Computed values

We ran r2SCAN on fluorine in an interstitial position in Hf (P6₃/mmc, No. 194) (energetically favored site, fluorine surrounded by 6 Hf, supplied by HF decomposition giving off H₂) (remark: not checked against measurements) and found that its solution energy without ZPE correction is -1.09 eV and its solution energy E_sol including zero-point energy is -1.15 eV.

We ran PW6B95-D3(BJ) on a saddle from the learned potential OrbMol-v2 on the gas-phase oxygen transfer Rh(hfac)(CO)2 + N2O → RhO(hfac)(CO)2 + N2 (hfac: hexafluoroacetylacetonate) (remark: not checked against measurements; DFT didn't confirm this saddle; a far lower saddle may exist) and found that its electronic energy of the singlet transition state relative to the separated reactants is 204.5 kJ mol⁻¹.

When a pair made of a substitutional iron impurity at the gallium site and a substitutional phosphorus impurity at the nitrogen site in wurtzite GaN (P6₃mc, No. 186) (charge +1, spin 2, about C3v symmetry, nucleus: P with 1 Fe at 2.22 Å and 3 Ga at 2.26 Å, part of the defect, 2.22 Å from the atom with the most spin) is calculated with DD-PBE0 on HSE06 geometries (remark: may be spin-contaminated; the isotropic part lacks core polarization), the isotropic ³¹P hyperfine coupling constant is 0.95 MHz and the ³¹P anisotropic hyperfine coupling constant b (A∥ = a + 2b) is -22.6 MHz.

We ran HSE06 (partly with r2SCAN force constants) + T-matrix and Boltzmann transport on a substitutional molybdenum atom in C (Fd3̄m, No. 227) (1E20 defects/cm3 of charge +2, Mo relaxes away from the ideal site, phonon scattering by carriers not included) (remark: the same calculation in r2SCAN missed its lab check on dopants that give free carriers; from a small supercell, whose images affect the defect strongly) and found that its thermal conductivity (lattice part, 200 K) is 742 W/(m·K), its thermal conductivity (lattice part, 400 K) is 393 W/(m·K) and its thermal conductivity (lattice part, 600 K) is 356 W/(m·K).

We ran HISS on H interstitial near the interface of SiO₂ and Si₀.₅Ge₀.₅(001) strained to Si (site in a-SiO₂ at 5.4 Å from interface no. 1, bound to 1 O in the +1 state and to 1 Si in the -1 state) (remark: one site in one model; a metastable level in HSE06; its depth differs with its charge; the same calculation in HSE06 missed its lab check) and found that its defect transition level (0/-1) above E_V of Si₀.₅Ge₀.₅ is 0.17 eV.

When a pair made of a substitutional nitrogen impurity at the arsenic site and hydrogen in an interstitial position in cubic AsGa (total spin moment of 0 μB in the +1 charge state and 1 μB in the 0 charge state) is calculated with r2SCAN (remark: from an extrapolated curve; such barriers missed their lab check, and real ones can be far lower), the classical hole capture barrier at charge 0 from the configuration coordinate diagram is 0.08 eV.

We ran PBEsol on interphase-boundary diffusion of S along coincidence-matched Ir(111)/O-terminated α-quartz SiO₂(0001) (commensurate 13:4 interface supercell, rotated 13.9°, SiO₂ strained -0.4%/-0.4%) (remark: the same calculation in r2SCAN missed its lab check; an idealized interface) and found that its energy of the segregated solute minus that at its most stable site in bulk Ir is -2.86 eV.

When the reaction Ni(C2H5)* + Cl* → NiCl(C2H5)(g) at the added Ni atom (originally bonded to 4 Cl) on NiCl2(10-14) with one added NiCl2 unit (1.44 nm² cell) is calculated with ωB97M-V//r2SCAN+rVV10 (remark: not checked against measurements; another spin state is close in energy), the energy to desorb the etch product is 1.65 eV.

When a substitutional platinum impurity at the aluminum site in sapphire (Al₂O₃) (total spin moment of 1 μB in the 0 charge state and 2 μB in the -1 charge state) is calculated with r2SCAN (remark: such values missed their lab check), the emission linewidth at 0 K for electron capture by the 0 charge state is 0.76 eV and the emission FWHM at 0 K for hole capture in charge state -1 is 0.65 eV.

We ran RPBE on rescaled r2SCAN geometries on sulfur diffusing interstitially in Al₃Ni₂ (P3̄m1, No. 164) (in its equilibrium configuration S kicks out a host Ni atom and occupies its site) (remark: not checked against measurements; the lowest interstitial has a host atom off its site, which may take a high barrier to reach; in the undisturbed crystal it would dissolve less, bind to vacancies more strongly and perhaps move faster; reaching this path from the most stable site may cost more) and found that its activation energy for migration in the (001) plane neglecting zero-point energy is 0.84 eV and its diffusion barrier in the (001) plane with r2SCAN zero-point correction is 0.82 eV.

When an O atom (bonded to 1 In, 2 Ga and 1 Zn; 2.75 Å from the defect) at an O vacancy (charge 0; the missing O was bonded to 1 In and 2 Ga; nearest metals Ga at 1.4 Å, Ga at 1.5 Å, In at 3.3 Å, In at 3.4 Å and Ga at 3.5 Å) in amorphous In-Ga-Zn oxide (In:Ga:Zn = 1:2:1) is calculated with r2SCAN (remark: such values missed their lab check; a learned potential made the glass; includes a lasting rearrangement of the glass), the electric quadrupole coupling constant C_Q of the O-17 nucleus is 3.11 MHz and the η_Q is 0.62.

We ran HSE06 on a pair made of a substitutional tungsten impurity at the hafnium site and a substitutional yttrium impurity at the hafnium site in m-HfO₂ (charge -1, spin 1, about C1 symmetry, nucleus: O with 1 W at 1.99 Å, 1 Hf at 2.03 Å and 1 Y at 2.29 Å, 1.99 Å from the atom with the most spin) and found that its isotropic hyperfine parameter a for ¹⁷O is 0.14 MHz, its ¹⁷O dipolar hyperfine coupling T (A∥ = a_iso + 2T) is -2.65 MHz, its C_Q(¹⁷O) is -2.84 MHz, its quadrupolar asymmetry parameter η_Q is 0.48, its Voronoi atomic spin population ρ is 0.064 electrons and its integrated p spin density inside the atomic PAW sphere is 0.017 electrons.

We ran harmonic transition-state theory on RPBE//rev-vdW-DF2 on the elementary step CH₃CH₂I(ad) → CH₃CHI(ad) + H(ad) on acac-modified Mo(110) (ligand density 2.3 nm⁻²) (1.75 nm² cell, acac: acetylacetonate) (remark: an adsorbed state may be short-lived; the layer has a lower arrangement that the search missed) and found that its common logarithm of the rate constant of the back reaction in s⁻¹ per site, at 300 °C and unit coverages is 6.8.

When an individual Mo adatom at the Os(0001) B-step with triangular microfacets is calculated with transition-state theory on PBEsol with r2SCAN+rVV10's prefactor (remark: the same calculation in r2SCAN+rVV10 missed its lab check on barriers; the prefactor is assumed, and may be tenfold off), the k_ex,down per path (T = 25 °C) is 8e-07 s⁻¹, the k_ex,down per path (T = 100 °C) is 0.0044 s⁻¹, the k_ex,down per path (T = 250 °C) is 80 s⁻¹ and the k_ex,down per path (T = 400 °C) is 18000 s⁻¹.

We ran r2SCAN on an O atom (bonded to 1 Ga and 3 Zn; 3.87 Å from the defect) at an O vacancy with one H 2.6 Å away (charge -1; as H on metal; the missing O was bonded to 1 Ga and 2 Zn; the metals nearest to the vacant site are Zn at 1.4 Å, Zn at 1.5 Å, Zn at 1.8 Å, Ga at 2.5 Å and Zn at 2.9 Å) in amorphous Ga-Zn oxide (Ga:Zn = 1:5) (remark: not checked against measurements; a learned potential made the glass; it may ionize in a larger cell; metals trap two of the electrons, and in HSE06 such forms are almost never as stable as charge +1; without the cell's charged background, about 0.2 eV higher per unit of positive charge; with the core hole its sign may differ) and found that its O 1s binding energy shift in the initial-state approximation, relative to the O mean in the pristine film is -0.09 eV and its change in the atom's initial-state O 1s binding energy on introducing the defect is -0.23 eV.

We ran ωB97X-D3(BJ) on the reactant adduct in the vapor-phase protolysis step Ta(CH₃O)₃(OH)₂ + H₂O → Ta(CH₃O)₂(OH)₃ + CH₃OH (2S+1 = 1) and found that its S − S(separated reactants) at 298 K and 1 bar is -148.9 J/(mol K) and its total Hirshfeld charge of the reactant 1 fragment is -0.16 e.

When CH₃C(CH₂)OH adsorbed on the Pt(111) surface is calculated with detailed balance with unit sticking on rev-vdW-DF2 (remark: this method missed its lab check on binding energies), the log10 of the desorption rate constant in s⁻¹ at 200 °C is 2.3, the log10 of the desorption rate constant in s⁻¹ at 300 °C is 5.0 and the log10 of the desorption rate constant in s⁻¹ at 400 °C is 6.9.

When 2H-MoSe2 (P63/mmc) with Zr on 4.17% of the Mo sites (6.7×10²⁰ cm⁻³) (bulk layered crystal, periodic array of neutral dopants, at the undoped r2SCAN+rVV10 lattice, no spin-orbit coupling) is calculated with LAK on r2SCAN+rVV10 geometries (remark: the same calculation in HSE06 missed its lab check), the rigid-band optical mass of the undoped host at the same hole density is 0.990 m_0 and the unscreened plasma frequency ħω_p (rigid-band model of the undoped host, same hole density) is 1.37 eV.

When an In atom (bonded to 6 O; 3.67 Å from the defect) at an O vacancy (charge +2; the missing O was bonded to 4 In; nearest metals In at 2.1 Å, In at 2.2 Å, In at 2.2 Å, In at 2.2 Å and Ga at 3.4 Å) in a-In-Ga-O (cation ratio In:Ga = 1:1) is calculated with HSE06 on r2SCAN geometries (remark: such values missed their lab check, which had only other elements; a learned potential made the glass), the ¹¹⁵In C_Q is 210 MHz.

We ran LAK on r2SCAN geometries on an O atom (bonded to 3 In and 1 Zn at 2.11 to 2.15 Å) in amorphous In-Ga-Zn-O (In:Ga:Zn = 3:2:1) (defect-free quenched configuration #4) (remark: such values missed their lab check; a learned potential made the glass) and found that its electric quadrupole coupling constant C_Q of the O-17 nucleus is 2.61 MHz.

We ran HSE06 ΔSCF on r2SCAN geometries on a pair made of a substitutional magnesium impurity at the titanium site and a substitutional niobium impurity at the titanium site in antiferrodistortive O₃SrTi (charge -1, atom: O with 1 Nb at 1.90 Å, 1 Mg at 2.01 Å and 4 Sr at 2.64 to 2.94 Å, 1.9 Å from the defect) (remark: such values missed their lab check) and found that its oxygen 1s core-electron binding energy minus its value at the same site in the defect-free lattice is 0.14 eV and its O 1s core-level binding energy shift relative to the average over O sites in the perfect crystal is 0.13 eV.

We ran binary-encounter-Bethe (BEB) theory on G0W0 levels//ωB97X-D3(BJ) on gaseous Si2H3 (name: disilenyl radical) (remark: not checked against measurements) and found that its electron energy at the ionization cross section maximum is 50 eV.

We ran r2SCAN+rVV10 on the reaction Zr-O + CH3OH → Zr-OCH3 + H-O of one molecule with one Zr-O bond in glassy ZrO₂ (one representative bond, d(Zr–O) = 2.05 Å, forming ∠Zr–O–Zr = 99° and 125°, attacked Zr bound to 6 O, leaving O to 3 Zr) (remark: a learned potential made the glass; other bonds change too; the molecule splits at another bond first) and found that its zero-point contribution to the energy of reaction (referenced to the isolated molecule and pristine glass) is 0.14 eV.

We ran HSE06 on r2SCAN geometries on an O atom (bonded to 1 In and 2 Ga; 3.40 Å from the defect) at an O vacancy (charge +2; the missing O was bonded to 1 In and 2 Ga; nearest metals In at 2.4 Å, Ga at 2.5 Å, Ga at 2.6 Å, Ga at 2.8 Å and Ga at 3.2 Å) in a-In-Ga-O (cation ratio In:Ga = 1:2) (remark: such values missed their lab check; a learned potential made the glass; includes a lasting rearrangement of the glass) and found that its electric quadrupole coupling constant C_Q of the O-17 nucleus is 2.33 MHz.

When the recoil ejection of SiCl from the surface of (110)-oriented Si slab with one Si-H bond per top atom, to which 0.8 HCl per nm² is then added (SiCl recoiling as a unit along the outward normal, bound to the surface by 3 Si–Si bonds, its Si initially 2.59 Å below the uppermost atom, 1.25 nm² supercell at 0 K) is calculated with r2SCAN (remark: this method missed its lab check on differences between elements' cohesive energies), the frozen-fragment dissociation energy for loss of neutral SiCl is 6.64 eV.

We ran ωB97X-D3(BJ) on SnCl₂F₂ + HF → SnClF₃ + HCl (gas-phase protonolysis) and found that its 298 K reaction entropy at 1 bar is -0.2 J/(mol K) and its ZPE contribution to the enthalpy of reaction is -4.4 kJ mol⁻¹.

We ran r2SCAN+rVV10 on a neutral Y atom on Al's site in H-covered AlN(0001) (H on three top atoms in four, 1.00 nm² cell) (remark: includes a rearrangement of the surface) and found that its change in the cell's outward dipole (with Y in the top atomic layer (a covered site), from the slab with Y in the fifth atomic layer) is 0.64 e Å, its change in the cell's outward dipole (with Y in the top atomic layer (a threefold site), from the slab with Y in the fifth atomic layer) is 0.60 e Å and its change in the cell's outward dipole (with Y in the third atomic layer, from the slab with Y in the fifth atomic layer) is 0.22 e Å.

When an isolated Re adatom on Fe(100) is calculated with r2SCAN+rVV10 (remark: this method missed its lab check on metal adatoms), the adatom adsorption energy, E_ads = E(slab+atom) − E(slab) − E(atom) is -5.157 eV.

When an O atom (bonded to 1 Ga and 3 Zn; 3.44 Å from the defect) at interstitial H (charge +1; as a hydroxyl; nearest metals Zn at 2.4 Å, Zn at 2.4 Å, Zn at 2.6 Å, Ga at 2.7 Å and Zn at 2.7 Å) in amorphous Ga-Zn oxide (Ga:Zn = 1:1) is calculated with r2SCAN (remark: such values missed their lab check; a learned potential made the glass; includes a lasting rearrangement of the glass), the electric quadrupole coupling constant C_Q of the O-17 nucleus is 0.90 MHz and the η_Q is 0.72.

When the reaction NiCp2(g) + SiH2I2(g) → NiSi(s) + 2 CpH(g) + I2(g) is calculated with ωB97M(2) with measured sublimation enthalpies and rev-vdW-DF2's formation energy of the solid (remark: the same calculation in ωB97M-V missed its lab check), the ΔH_rxn(298 K) is 0.47 eV.

We ran HSE06 on a substitutional silver impurity at the zinc site in wurtzite OZn (most stable configuration of each charge state) (remark: not checked against measurements) and found that its defect relaxation volume for q = 0 is 7.1 Å^3, its rate of change of formation energy with (001) in-plane biaxial tensile strain at charge 0 is -108 meV/% and its formation energy change per unit tensile strain under [100] uniaxial stress, defect charge 0 is -30 meV/%.

We ran HSE06//r2SCAN+rVV10 on a single Re adatom on uncoated AlN(101̄0) (remark: the same calculation in r2SCAN+rVV10 missed its lab check on barriers; assumes that the spin changes freely along the path; functionals disagree on its spin) and found that its activation energy for adatom hopping along the easiest direction is 0.216 eV and its adatom migration barrier for hopping in the second most favorable direction is 1.264 eV.